Calculated properties

## amorphous Ga-Zn oxide (Ga:Zn = 1:1), Ga atom (bonded to 4 O; 3.06 Å from the defect) at interstitial H (charge -1; as H on metal; nearest metals Ga at 1.5 Å, Zn at 2.8 Å, Zn at 2.9 Å, Ga at 3.1 Å and Ga at 3.2 Å)
r²SCAN results
remark: such values missed their lab check; a learned potential made the glass; usually not the lowest form at this charge
quadrupole coupling C_Q of ⁷¹Ga: -21.0 MHz
field-gradient asymmetry η: 0.48